Calculated properties

## rearranged form of bare C54-TiSi$_{2}$(001), after adsorbing 23.0 O per nm², 1.57 nm² cell
r2SCAN+rVV10 results
remark: a rebuilt layer, which a real surface needn't reach
mean Bader charge before the modification (surface Ti bonded to 1 O of the added atoms): 1.26 e
mean Bader charge after the modification (surface Ti bonded to 1 O of the added atoms): 1.41 e
mean length of the intact back bonds to Si, Ti before the modification (surface Ti bonded to 1 O of the added atoms): 2.708 Å
mean length of the intact back bonds to Si, Ti after the modification (surface Ti bonded to 1 O of the added atoms): 2.746 Å

## GaN(0001), with three F for every four top Ga atoms, after adsorbing 1.0 HF per nm², 1.05 nm² cell
r2SCAN+rVV10 results
remark: the polar slab has an unscreened field
mean Bader charge before the modification (surface Ga bonded to 1 F of the added atoms): 1.79 e
mean Bader charge after the modification (surface Ga bonded to 1 F of the added atoms): 1.84 e
mean length of the intact back bonds to F, N before the modification (surface Ga bonded to 1 F of the added atoms): 1.943 Å
mean length of the intact back bonds to F, N after the modification (surface Ga bonded to 1 F of the added atoms): 1.977 Å

## Br-covered InP(110) at a coverage of 5.4 Br atoms/nm², starting from the clean surface, 1.47 nm² cell
r2SCAN+rVV10 results
remark: a rebuilt layer, which a real surface needn't reach
mean Bader charge before the modification (lifted surface In bonded to 2 Br of the added atoms): 0.87 e
mean Bader charge after the modification (lifted surface In bonded to 2 Br of the added atoms): 1.19 e
mean length of the intact back bonds to P before the modification (lifted surface In bonded to 2 Br of the added atoms): 2.509 Å
mean length of the intact back bonds to P after the modification (lifted surface In bonded to 2 Br of the added atoms): 2.677 Å

## reconstructed hydroxylated tetragonal SrTiO$_{3}$(001), SrO-terminated, with OH bridging two Sr and lattice OH, after adsorbing 3.3 HF per nm², 1.21 nm² cell
r2SCAN+rVV10 results
mean Bader charge before the modification (surface Sr bonded to 2 F of the added atoms): 1.63 e
mean Bader charge after the modification (surface Sr bonded to 2 F of the added atoms): 1.64 e
mean length of the intact back bonds to O before the modification (surface Sr bonded to 2 F of the added atoms): 2.601 Å
mean length of the intact back bonds to O after the modification (surface Sr bonded to 2 F of the added atoms): 2.697 Å

## Br-covered Ag(111) at a coverage of 3.5 Br atoms/nm², starting from the clean surface, 0.86 nm² cell
r2SCAN+rVV10 results
mean Bader charge before the modification (surface Ag bonded to 1 Br of the added atoms): -0.02 e
mean Bader charge after the modification (surface Ag bonded to 1 Br of the added atoms): 0.12 e
mean length of the intact back bonds to Ag before the modification (surface Ag bonded to 1 Br of the added atoms): 2.881 Å
mean length of the intact back bonds to Ag after the modification (surface Ag bonded to 1 Br of the added atoms): 2.885 Å

## initially bare CoSi2(111), ending in a Si-Co-Si trilayer, after adsorbing 12.8 Cl per nm², 1.10 nm² cell
r2SCAN+rVV10 results
remark: a rebuilt layer, which a real surface needn't reach
mean Bader charge before the modification (surface Si bonded to 1 Cl of the added atoms): 0.41 e
mean Bader charge after the modification (surface Si bonded to 1 Cl of the added atoms): 0.86 e
mean length of the intact back bonds to Co before the modification (surface Si bonded to 1 Cl of the added atoms): 2.264 Å
mean length of the intact back bonds to Co after the modification (surface Si bonded to 1 Cl of the added atoms): 2.394 Å

## initially bare 4H-SiC(11-20), after adsorbing 11.2 H per nm², 1.07 nm² cell
r2SCAN+rVV10 results
mean Bader charge before the modification (surface Si bonded to 1 H of the added atoms): 2.75 e
mean Bader charge after the modification (surface Si bonded to 1 H of the added atoms): 2.89 e
mean length of the intact back bonds to C before the modification (surface Si bonded to 1 H of the added atoms): 1.794 Å
mean length of the intact back bonds to C after the modification (surface Si bonded to 1 H of the added atoms): 1.870 Å

## reconstructed α-cristobalite SiO$_{2}$(101) bearing NH$_{2}$, after adsorption of 1.2 HF/nm², 1.63 nm² cell
r2SCAN+rVV10 results
remark: the surface is metastable, as it has a lower form
mean Bader charge before the modification (lifted surface N bonded to 1 H of the added atoms): -1.60 e
mean Bader charge after the modification (lifted surface N bonded to 1 H of the added atoms): -1.10 e

## initially bare α-MoO3(010), after adsorbing 3.1 HBr per nm², 1.29 nm² cell
r2SCAN+rVV10 results
remark: a rebuilt layer, which a real surface needn't reach; the slab may be too thin
mean Bader charge before the modification (lifted surface Mo bonded to 4 Br of the added atoms): 2.80 e
mean Bader charge after the modification (lifted surface Mo bonded to 4 Br of the added atoms): 2.20 e

## originally bare ZrN(100) in which 7.2 N per nm² were replaced by 3 F apiece, 0.84 nm² cell
r2SCAN+rVV10 results
remark: a rebuilt layer, which a real surface needn't reach
mean Bader charge before the modification (lifted surface Zr bonded to 5 F of the added atoms): 1.99 e
mean Bader charge after the modification (lifted surface Zr bonded to 5 F of the added atoms): 2.72 e
mean length of the intact back bonds to N before the modification (lifted surface Zr bonded to 5 F of the added atoms): 2.294 Å
mean length of the intact back bonds to N after the modification (lifted surface Zr bonded to 5 F of the added atoms): 2.187 Å

## HBr/Cu$_{2}$O(111) (7.3 molecules nm⁻² adsorbed on the clean surface), 1.24 nm² cell
r2SCAN+rVV10 results
remark: a rebuilt layer, which a real surface needn't reach
mean Bader charge before the modification (lifted surface O bonded to 2 H of the added atoms): -1.08 e
mean Bader charge after the modification (lifted surface O bonded to 2 H of the added atoms): -1.18 e
mean length of the intact back bonds to Cu before the modification (lifted surface O bonded to 2 H of the added atoms): 1.802 Å
mean length of the intact back bonds to Cu after the modification (lifted surface O bonded to 2 H of the added atoms): 2.127 Å

## initially bare Nb(110), after adsorbing 6.5 O per nm², 0.92 nm² cell
r2SCAN+rVV10 results
mean Bader charge before the modification (surface Nb bonded to 2 O of the added atoms): -0.10 e
mean Bader charge after the modification (surface Nb bonded to 2 O of the added atoms): 0.70 e
mean length of the intact back bonds to Nb before the modification (surface Nb bonded to 2 O of the added atoms): 2.827 Å
mean length of the intact back bonds to Nb after the modification (surface Nb bonded to 2 O of the added atoms): 2.914 Å

## Si(111)(2×2) + 15.6 F/nm², adsorbed on the bare adatom–rest-atom surface, 1.53 nm² cell
r2SCAN+rVV10 results
remark: a rebuilt layer, which a real surface needn't reach
mean Bader charge before the modification (surface Si bonded to 3 F of the added atoms): 0.13 e
mean length of the intact back bonds to Si before the modification (surface Si bonded to 3 F of the added atoms): 2.470 Å
mean length of the intact back bonds to Si after the modification (surface Si bonded to 3 F of the added atoms): 2.330 Å

## initially bare α-Al$_{2}$O$_{3}$(1-102) slab carrying 4.1 adsorbed HF per nm², 1.22 nm² cell
r2SCAN+rVV10 results
mean Bader charge before the modification (surface Al bonded to 1 F of the added atoms): 2.58 e
mean Bader charge after the modification (surface Al bonded to 1 F of the added atoms): 2.61 e
mean length of the intact back bonds to O before the modification (surface Al bonded to 1 F of the added atoms): 1.869 Å
mean length of the intact back bonds to O after the modification (surface Al bonded to 1 F of the added atoms): 1.965 Å

## hydroxylated monoclinic ZrO2(001), with 7.5 bridging OH per nm², after replacing 0.9 OH per nm² by Cl, 1.07 nm² cell
r2SCAN+rVV10 results
mean Bader charge before the modification (surface Zr bonded to 1 Cl of the added atoms): 2.67 e
mean Bader charge after the modification (surface Zr bonded to 1 Cl of the added atoms): 2.63 e
mean length of the intact back bonds to O before the modification (surface Zr bonded to 1 Cl of the added atoms): 2.139 Å
mean length of the intact back bonds to O after the modification (surface Zr bonded to 1 Cl of the added atoms): 2.127 Å

## initially clean rutile SnO$_{2}$(110) with 4.7 adsorbed HF molecules per nm², 1.29 nm² cell
r2SCAN+rVV10 results
remark: sensitive to the slab's thickness
mean Bader charge before the modification (surface Sn bonded to 1 F of the added atoms): 2.53 e
mean Bader charge after the modification (surface Sn bonded to 1 F of the added atoms): 2.64 e
mean length of the intact back bonds to O before the modification (surface Sn bonded to 1 F of the added atoms): 2.035 Å
mean length of the intact back bonds to O after the modification (surface Sn bonded to 1 F of the added atoms): 2.077 Å